Formula & System & Method & Remark & Fermi contact coupling of 11B at the atom carrying the most spin, charge state +1 [MHz] \\
\hline
Ge dangling bond (backed by two Ge and one Si) with B in place of the Ge near the interface of SiO2 on relaxed Si0.25Ge0.75(001) & in the Si$_{0.25}$Ge$_{0.75}$, 0.5 Å away from interface 2 & HSE06 & one site in one model; this method missed its lab check & 186.6 \\